First-principles data

formula; symmetry; case; functional; remark; result
Co2PtNiAl2; P-4m2; -; PBEsol; -; "N(E) within ~0.4 eV of EF 1.214 states/eV per atom; highest zone-center phonon frequency of the computed cell 415.2 cm^-1"
antimony tribromide; P-1; P = 3 GPa; HSE06+D3(BJ); -; lowest zone-center optical phonon frequency (negative if imaginary) -44.18 cm^-1
lanthanum hafnate; C2/m; -; PBEsol; -; θD^el 254.8 K
ordered InPSTe2.5Se0.5; P1; -; SCAN+rVV10; -; average electron effective mass 0.66 mₑ
strontium orthogermanate; Fddd; -; r2SCAN; -; "lowest zone-center optical phonon frequency (negative if imaginary) 68.34 cm^-1; average lattice thermal conductivity at 300 K 5.064 W/mK; isotropic average of the lattice thermal conductivity tensor at 300 K in the absence of isotopic disorder 5.086 W/mK"
Y4Au3Li; P4/mmm; -; r2SCAN; -; lowest zone-center optical phonon frequency (negative if imaginary) 37.45 cm^-1
ordered Hf0.25Zr0.75S2; Pm; -; HSE06+D3(BJ); -; average volume per atom 21.6 Å^3/atom
In2Ga3BP6; Pmm2; on the lattice of In2Ga3BAs6; r2SCAN; -; lowest zone-center optical phonon frequency (negative if imaginary) 41.19 cm^-1
Sc2PtO2; I4/mmm; -; r2SCAN; -; "D_calc 7.338 g cm⁻³; mean nearest-neighbour distance 2.264 Å; length of lattice vector a 3.540 Å; c 11.45 Å; ⟨d⟩ from the Sc site to its 4 NNs 2.058 Å"
BaGa2Se4; Cccm; -; r2SCAN; -; static dielectric constant ε0 9.2
HfSi5C6; R3; under biaxial strain of -1.5% in the (0001) plane; PBEsol; -; average volume per atom 10.9 Å^3/atom
Ga3Al4Sb7; R3m; -; PET-MAD-S 1.6+D3(BJ) (machine-learned potential); without LO-TO splitting; top zone-centre optical mode 327 cm^-1
CoNi5; P4/mmm; +0.8% uniaxial deformation along [110]; PBEsol; without LO-TO splitting; top zone-centre optical mode 299 cm^-1
Au4CuAl; Cmmm; -; HSE06; doubtful: it includes the strain energy of another functional's geometry; enthalpy of formation -0.22 eV atom⁻¹
Sn7Ge6Pb3; Pm; -; HSE06; -; N(E) within ~0.4 eV of EF 0.066 states/eV per atom
Na2SrGeCl6; R3; fixed Ag2SrGeCl6 cell; PBEsol; -; "lowest zone-center optical phonon frequency (negative if imaginary) 65.21 cm^-1; relative permittivity εr (electronic contribution, averaged over directions) 3.302; n_avg (long-wavelength limit, mean over directions) 1.817; optical birefringence (extraordinary minus ordinary) 0.004"